An Al atom (bonded to 2 C and Cl, and to Ni of the surface) of intact adsorbed AlMe2Cl on bare, unpassivated (110) NiAl (adsorbed at an areal density of 1.08/nm²) was studied in r2SCAN+rVV10, where its minimum bond distance r_min(Al–C) equals 1.96 Å, its largest bond length d(Al–C) equals 1.98 Å, its r(Al-Cl) equals 2.36 Å, its length of the Al-Ni bond to the substrate equals 2.49 Å and its height above the topmost non-hydrogen atom of the adsorbate-free surface equals 2.3 Å.
Within r2SCAN+rVV10, an Al atom (bonded to 2 C, and to 3 Ir of the surface) of intact adsorbed AlEt3 on clean Ir(111) (adsorbed at an areal density of 0.98/nm²) (remark: partly dissociated, with a bond stretched by over 18%) is found to have a minimum bond distance r_min(Al–C) of 1.97 Å, a largest bond length d(Al–C) of 2.36 Å, a shortest Al(adsorbate)–Ir(surface) bond length of 2.43 Å, a d_max(Al–Ir_surf) of 2.54 Å and a height above the topmost non-hydrogen atom of the adsorbate-free surface of 2.0 Å.
An Al atom (in C4H10Al; bonded to 2 C, and to 2 O of the surface) of reacted AlEt3 (split into C4H10Al (on O) and C2H5 (on Ga)) on amorphous InGaZnO4 surface with OH at an areal density of 6.9 nm⁻² (adsorbed at an areal density of 0.86/nm²) was studied in r2SCAN+rVV10 (remark: one small patch, and a learned potential made the glass; the surface is metastable, as it has a lower form; other products may be lower), where its minimum bond distance r_min(Al–C) equals 1.97 Å, its largest bond length d(Al–C) equals 2.01 Å, its shortest Al(adsorbate)–O(surface) bond length equals 1.81 Å, its d_max(Al–O_surf) equals 1.83 Å and its height above the topmost non-hydrogen atom of the adsorbate-free surface equals -0.4 Å.
Within r2SCAN+rVV10, an Al atom (in C4H10Al; bonded to 2 C, and to 3 N of the surface) of the adsorbed product of the step N-H* + AlEt3 → N-AlEt2* + C2H6 on NH2- and NH-covered beta-phase Si3N4(0001) (6.0 and 6.0 per nm², respectively) (adsorbed at an areal density of 0.67/nm²) (remark: the product may have lower forms) is found to have a minimum bond distance r_min(Al–C) of 2.00 Å, a largest bond length d(Al–C) of 2.02 Å, a shortest Al(adsorbate)–N(surface) bond length of 1.91 Å, a d_max(Al–N_surf) of 2.31 Å and a height above the topmost non-hydrogen atom of the adsorbate-free surface of 0.3 Å.